With LAK on r2SCAN geometries, we obtain for an H atom (neighbours Zn at 1.66 Å (which has 3 O), Zn at 1.68 Å (3 O); nearest O at 2.67 and 2.83 Å) at an O vacancy holding one H (charge +1; as H on metal; the missing O was bonded to 1 In and 2 Zn; nearest metals Zn at 1.5 Å, Zn at 1.6 Å, In at 2.5 Å, Ga at 2.9 Å and Zn at 3.4 Å) in InGaZnO₄ (amorphous, low density, 5.53 g/cm³) (remark: such values missed their lab check, which had only other elements; a learned potential made the glass) a quadrupole coupling C_Q of ²H of 0.060 MHz and a field-gradient asymmetry η of 0.57.